First-principles data

[PBE+U] Co2TlO3 (space group P-1): net spin moment = 0.83 μ_B/atom